[r2SCAN meta-GGA] FeB-type hafnium monosilicide(100) surface, 10.3 Å slab: DOS near E_F (about ±0.2 eV) = 0.446 states/eV per atom